First-principles data

| Formula | Theory | Formation energy from the elements [eV/atom] |
|---|---|---|
| Heusler InNi₂Sc | r²SCAN | -0.46 |